DFT results

Within r²SCAN+rVV10, C20H20N4O6S2 in P-1 is found to have an average volume of carbon atoms by Bader partitioning of 10.1 Å3, an average volume of hydrogen atoms by Bader partitioning of 4.8 Å3, an average volume of oxygen atoms by Bader partitioning of 17.8 Å3, an average volume of nitrogen atoms by Bader partitioning of 15.3 Å3 and an average volume of sulfur atoms by Bader partitioning of 5.1 Å3. C6H7NS in Pc, No. 7 was studied in r²SCAN+rVV10, where its average volume of carbon atoms by Bader partitioning equals 11.0 Å3, its average volume of hydrogen atoms by Bader partitioning equals 5.1 Å3, its average volume of nitrogen atoms by Bader partitioning equals 14.1 Å3 and its average volume of sulfur atoms by Bader partitioning equals 31.5 Å3. Within r²SCAN, YMg4Ni in Pmma is found to have an average volume of yttrium atoms by Bader partitioning of 21.7 Å3, an average volume of magnesium atoms by Bader partitioning of 13.9 Å3 and an average volume of nickel atoms by Bader partitioning of 49.1 Å3. Within r²SCAN+rVV10, BaYCl5 in C2/c, No. 15 is found to have an average volume of barium atoms by Bader partitioning of 28.4 Å3, an average volume of yttrium atoms by Bader partitioning of 13.9 Å3 and an average volume of chlorine atoms by Bader partitioning of 33.1 Å3. Within r²SCAN+rVV10, C7H16N2O4 in P2_1, No. 4 is found to have an average volume of carbon atoms by Bader partitioning of 7.5 Å3, an average volume of hydrogen atoms by Bader partitioning of 5.0 Å3, an average volume of oxygen atoms by Bader partitioning of 16.4 Å3 and an average volume of nitrogen atoms by Bader partitioning of 12.7 Å3. Within r²SCAN+rVV10, C2H2K2N8O5 in Pnna, No. 52 is found to have an average volume of potassium atoms by Bader partitioning of 19.8 Å3, an average volume of carbon atoms by Bader partitioning of 5.1 Å3, an average volume of oxygen atoms by Bader partitioning of 15.9 Å3, an average volume of nitrogen atoms by Bader partitioning of 11.4 Å3 and an average volume of hydrogen atoms by Bader partitioning of 2.0 Å3. CaMg3Ni8 in R3m, No. 160 was studied in r²SCAN, where its average volume of calcium atoms by Bader partitioning equals 11.8 Å3, its average volume of magnesium atoms by Bader partitioning equals 5.8 Å3 and its average volume of nickel atoms by Bader partitioning equals 16.4 Å3. ScIrO4 in P2_1/c, No. 14 was studied in r²SCAN, where its average volume of scandium atoms by Bader partitioning equals 8.5 Å3, its average volume of iridium atoms by Bader partitioning equals 11.3 Å3 and its average volume of oxygen atoms by Bader partitioning equals 11.8 Å3. Within r²SCAN, Ga2SeS2 in Cc, No. 9 is found to have an average volume of gallium atoms by Bader partitioning of 13.2 Å3, an average volume of selenium atoms by Bader partitioning of 32.8 Å3 and an average volume of sulfur atoms by Bader partitioning of 27.9 Å3. Cs2Cu3TiF12 in P21/c was studied in r²SCAN+U, where its average volume of cesium atoms by Bader partitioning equals 37.1 Å3, its average volume of copper atoms by Bader partitioning equals 9.2 Å3, its average volume of titanium atoms by Bader partitioning equals 6.4 Å3 and its average volume of fluorine atoms by Bader partitioning equals 14.6 Å3. Within r²SCAN+rVV10, Rb2Sc2PaTe6 in C2/m, No. 12 is found to have an average volume of rubidium atoms by Bader partitioning of 30.4 Å3, an average volume of scandium atoms by Bader partitioning of 12.0 Å3, an average volume of protactinium atoms by Bader partitioning of 23.1 Å3 and an average volume of tellurium atoms by Bader partitioning of 48.1 Å3. Within r²SCAN, ZnRhF7 in Imma is found to have an average volume of zinc atoms by Bader partitioning of 8.5 Å3, an average volume of rhodium atoms by Bader partitioning of 9.6 Å3 and an average volume of fluorine atoms by Bader partitioning of 14.6 Å3. ScTa5C6 in C2/m was studied in r²SCAN, where its average volume of scandium atoms by Bader partitioning equals 8.3 Å3, its average volume of tantalum atoms by Bader partitioning equals 10.8 Å3 and its average volume of carbon atoms by Bader partitioning equals 12.0 Å3. PbGeTe2 in R-3m was studied in r²SCAN+rVV10, where its average volume of lead atoms by Bader partitioning equals 27.4 Å3, its average volume of germanium atoms by Bader partitioning equals 20.5 Å3 and its average volume of tellurium atoms by Bader partitioning equals 36.2 Å3. Within r²SCAN, CrMnCoSi in F-43m is found to have an average volume of chromium atoms by Bader partitioning of 9.6 Å3, an average volume of manganese atoms by Bader partitioning of 11.2 Å3, an average volume of cobalt atoms by Bader partitioning of 11.3 Å3 and an average volume of silicon atoms by Bader partitioning of 12.6 Å3. La8Fe2Co in P-1, No. 2 was studied in r²SCAN, where its average volume of lanthanum atoms by Bader partitioning equals 33.0 Å3, its average volume of iron atoms by Bader partitioning equals 24.4 Å3 and its average volume of cobalt atoms by Bader partitioning equals 26.1 Å3. Y2GeBr2 in P-3m1, No. 164 was studied in r²SCAN+rVV10, where its average volume of yttrium atoms by Bader partitioning equals 16.0 Å3, its average volume of germanium atoms by Bader partitioning equals 34.5 Å3 and its average volume of bromine atoms by Bader partitioning equals 38.3 Å3. CoNi in Cm, No. 8 was studied in r²SCAN, where its average volume of cobalt atoms by Bader partitioning equals 10.5 Å3 and its average volume of nickel atoms by Bader partitioning equals 10.7 Å3. Na4PbSi2Te6 in C2, No. 5 was studied in r²SCAN+rVV10, where its average volume of sodium atoms by Bader partitioning equals 10.4 Å3, its average volume of lead atoms by Bader partitioning equals 28.0 Å3, its average volume of silicon atoms by Bader partitioning equals 15.9 Å3 and its average volume of tellurium atoms by Bader partitioning equals 49.3 Å3. Within r²SCAN, CaLaAuGe in F-43m, No. 216 is found to have an average volume of calcium atoms by Bader partitioning of 14.2 Å3, an average volume of lanthanum atoms by Bader partitioning of 22.9 Å3, an average volume of gold atoms by Bader partitioning of 31.7 Å3 and an average volume of germanium atoms by Bader partitioning of 32.8 Å3. PdAuO2 in C2/m, No. 12 was studied in r²SCAN, where its average volume of palladium atoms by Bader partitioning equals 13.3 Å3, its average volume of gold atoms by Bader partitioning equals 21.6 Å3 and its average volume of oxygen atoms by Bader partitioning equals 10.3 Å3. NaTl-type LiCd in Fd-3m, No. 227 was studied in r²SCAN, where its average volume of lithium atoms by Bader partitioning equals 4.0 Å3 and its average volume of cadmium atoms by Bader partitioning equals 33.1 Å3. ordered Ta1.5Nb0.5W in P4/mmm, No. 123 was studied in r²SCAN, where its average volume of tantalum atoms by Bader partitioning equals 16.0 Å3, its average volume of niobium atoms by Bader partitioning equals 17.1 Å3 and its average volume of tungsten atoms by Bader partitioning equals 19.2 Å3. Gd2YMg3AuGa2 in Amm2, No. 38 was studied in r²SCAN, where its average volume of gadolinium atoms by Bader partitioning equals 20.7 Å3, its average volume of yttrium atoms by Bader partitioning equals 18.0 Å3, its average volume of magnesium atoms by Bader partitioning equals 8.0 Å3, its average volume of gold atoms by Bader partitioning equals 45.8 Å3 and its average volume of gallium atoms by Bader partitioning equals 37.9 Å3. Within r²SCAN, AuGeS in Pmn2_1, No. 31 is found to have an average volume of gold atoms by Bader partitioning of 21.6 Å3, an average volume of germanium atoms by Bader partitioning of 16.7 Å3 and an average volume of sulfur atoms by Bader partitioning of 22.4 Å3. YMn6As4 in P-6m2, No. 187 was studied in r²SCAN, where its average volume of yttrium atoms by Bader partitioning equals 15.3 Å3, its average volume of manganese atoms by Bader partitioning equals 13.0 Å3 and its average volume of arsenic atoms by Bader partitioning equals 22.9 Å3. Ba2CaAu3Bi4 in P-4m2 was studied in r²SCAN+rVV10, where its average volume of barium atoms by Bader partitioning equals 29.4 Å3, its average volume of calcium atoms by Bader partitioning equals 15.1 Å3, its average volume of gold atoms by Bader partitioning equals 30.2 Å3 and its average volume of bismuth atoms by Bader partitioning equals 34.2 Å3. Ba5In4Sb6 in Pmmn was studied in r²SCAN+rVV10, where its average volume of barium atoms by Bader partitioning equals 30.0 Å3, its average volume of indium atoms by Bader partitioning equals 28.4 Å3 and its average volume of antimony atoms by Bader partitioning equals 47.7 Å3. Within r²SCAN, CaPt12B6 in R-3m, No. 166 is found to have an average volume of calcium atoms by Bader partitioning of 15.8 Å3, an average volume of platinum atoms by Bader partitioning of 18.6 Å3 and an average volume of boron atoms by Bader partitioning of 6.7 Å3. Cs2LiInSb2 in Ibam was studied in r²SCAN+rVV10, where its average volume of cesium atoms by Bader partitioning equals 41.4 Å3, its average volume of lithium atoms by Bader partitioning equals 4.5 Å3, its average volume of indium atoms by Bader partitioning equals 24.8 Å3 and its average volume of antimony atoms by Bader partitioning equals 52.2 Å3. Y2Cu(SO4)2(TeO3)2 in P-1, No. 2 was studied in r²SCAN, where its average volume of yttrium atoms by Bader partitioning equals 12.3 Å3, its average volume of copper atoms by Bader partitioning equals 8.9 Å3, its average volume of tellurium atoms by Bader partitioning equals 17.9 Å3, its average volume of sulfur atoms by Bader partitioning equals 3.5 Å3 and its average volume of oxygen atoms by Bader partitioning equals 14.6 Å3. Within r²SCAN, NaYCu2P2 in P-3m1, No. 164 is found to have an average volume of sodium atoms by Bader partitioning of 9.2 Å3, an average volume of yttrium atoms by Bader partitioning of 14.3 Å3, an average volume of copper atoms by Bader partitioning of 16.4 Å3 and an average volume of phosphorus atoms by Bader partitioning of 25.7 Å3.